Compound & Space group & Functional & Formation energy per atom [eV atom⁻¹] \\
\hline
Cs3Er2Br9 & R-3c & r²SCAN+rVV10 & -2.17 \\